Heusler Co2MnGe, P = 5 GPa
functional: DFT (r2SCAN)
lowest zone-centre optic mode frequency (negative when imaginary): 233.1 1/cm